DFT results

We ran HSE06 on interstitial H in amorphous In-Ga-Zn oxide (In:Ga:Zn = 2:2:1) (mean over 3 sites with 1 In around the site, Fermi level at the conduction band minimum, against ½H2) (remark: a learned potential made the glass; not checked against measurements) and found that its E_form at charge -1 (only hydride sites included at charge -1) is 1.09 eV.

We ran r2SCAN+rVV10//rev-vdW-DF2 on NH₂ adsorbed on the N/Ti-terminated TiN(100) surface (remark: the same calculation in rev-vdW-DF2 missed its lab check) and found that its formation energy referenced to gas-phase NH₃ and H₂ is -0.47 eV.

When CH₃C(CH₂)NC adsorbed on the Ni/Si-terminated NiSi(111) surface is calculated with r2SCAN+rVV10//rev-vdW-DF2 (remark: the same calculation in rev-vdW-DF2 missed its lab check; the surface itself rearranges), the E_f [CH₄(g)/NH₃(g)/H₂(g) reference] is 4.27 eV.

We ran rev-vdW-DF2 on CCHCO on Ir(111) with 4.8 preadsorbed CH₃C per nm² (1.03 nm² cell) (remark: this method missed its lab check on clean surfaces) and found that its E_f [CH₄(g)/H₂O(g)/H₂(g) reference] is 3.75 eV and its ΔE_ads relative to the clean surface (positive = weaker adsorption) is 0.25 eV.

When CHC adsorbed on Ru(0001) precovered with 5.9 N per nm² (1.02 nm² cell) is calculated with optB88-vdW//rev-vdW-DF2 (remark: the same calculation in rev-vdW-DF2 missed its lab check on clean surfaces), the formation energy referenced to gas-phase CH₄ and H₂ is 2.81 eV and the ΔE_ads relative to the clean surface (positive = weaker adsorption) is 0.85 eV.

We ran optB88-vdW//rev-vdW-DF2 on Al(acac)Cl adsorbed on Al-terminated θ-CuAl2(001) (acac: acetylacetonate) (remark: the same calculation in rev-vdW-DF2 missed its lab check; the surface itself rearranges) and found that its formation energy with Al(s), CH₄(g), H₂O(g), HCl(g) and H₂(g) as reference species is 0.05 eV.

When the molecular O₂ interstitial defect in low-density a-InGaZnO₄ (5.53 g/cc) (at a site beside a void where it rests at charge 0 as a triplet O2 molecule, with O bonded to no metal, and O bonded to no metal, Fermi level at the conduction band minimum, against O2 gas) is calculated with r2SCAN (remark: a learned potential made the glass; not checked against measurements, and a related check on crystals missed; without dispersion; one site in one model; includes a lasting rearrangement of the glass), the formation energy in charge state 0 is 0.08 eV and the formation energy in charge state -2 is -1.01 eV.

When adsorbed AlI₂ on Mo(321) is calculated with rev-vdW-DF2 (remark: this method missed its lab check; a bond is so stretched that an adsorbate may be little more than its pieces; some starts fell apart, so it may be short-lived), the formation energy with Al(s), HI(g) and H₂(g) as reference states is -4.51 eV.

We ran r2SCAN+rVV10//rev-vdW-DF2 on Ti(CH3CH(CH2)CH3)CpCl2 adsorbed on Al-terminated Al3Ti(110) (remark: the same calculation in rev-vdW-DF2 missed its lab check) and found that its E_form using solid Ti and CH₄, HCl and H₂ gases as references is 4.66 eV.

When the nitrogen-on-oxygen substitutional defect in amorphous indium-gallium-zinc oxide (In:Ga:Zn molar ratio of 4:2:3) (at an O site originally bonded to Ga at 1.85 Å, In at 2.09 Å, In at 2.14 Å, Fermi level at the conduction band minimum, against ½N2 and ½O2) is calculated with HISS (remark: a learned potential made the glass; not checked against measurements, and a related check on crystals missed; a single hole may be bound too weakly; one site in one model), the formation energy in charge state 0 is 4.69 eV.

We ran DD-PBE0 on chlorine interstitial in a-Ga₂O₃ (at a site where it rests at charge -1 as a chloride ion, with Cl bonded to Ga at 2.30 Å, Fermi level at the conduction band minimum, against ½Cl2) (remark: a learned potential made the glass; not checked against measurements; one site in one model) and found that its formation energy in charge state -1 is -1.65 eV.

When CCN adsorbed on Ru/Si-terminated CsCl-type RuSi(110) is calculated with r2SCAN+rVV10//rev-vdW-DF2 (remark: the same calculation in rev-vdW-DF2 missed its lab check), the E_f [CH₄(g)/NH₃(g)/H₂(g) reference] is 5.10 eV.

When the fluorine-on-oxygen substitutional defect in amorphous indium-gallium-zinc oxide (In:Ga:Zn molar ratio of 1:1:2) (at an O site originally bonded to Ga at 1.79 Å, Ga at 1.85 Å, Zn at 1.94 Å, Fermi level at the conduction band minimum, against ½F2 and ½O2) is calculated with DD-PBE0 (remark: a learned potential made the glass; not checked against measurements; one site in one model), the formation energy in charge state +1 is -0.01 eV and the formation energy in charge state -1 is 0.68 eV.

When interstitial carbon near the 4H-SiC(1-100)/SiO₂ interface (0.2 Å into the 4H-SiC from interface 1, bonded to 1 C + 1 O at charge +2, bonded to 1 C + 1 O + 1 Si at charge -4, Fermi level at the VBM of 4H-SiC, against graphite) is calculated with HSE06 (remark: one site in one model; includes a wider rearrangement of the stack; its depth differs with its charge; not checked against measurements), the defect formation energy in charge state +2 is -0.08 eV, the defect formation energy in charge state -1 is 4.00 eV and the defect formation energy in charge state -2 is 7.47 eV.

We ran r2SCAN+rVV10//rev-vdW-DF2 on cyclo[CCH(O)CH₂CH₂CCHCHCH]* on Rh(211) (remark: the same calculation in rev-vdW-DF2 missed its lab check; the slab's lower magnetic state isn't used) and found that its E_f [H₂O(g)/CH₄(g)/H₂(g) reference] is 7.53 eV.

When an O vacancy near the interface of amorphous Al2O3 on amorphous SiO2 (0.5 Å into the amorphous Al2O3 from interface 2, at a site bonded to 3 Al, Fermi level at the VBM of amorphous Al2O3, against O2 molecules) is calculated with HSE06 (remark: one site in one model; includes a wider rearrangement of the stack; not converged with the cell's size; not checked against measurements), the defect formation energy in charge state +1 is 2.86 eV.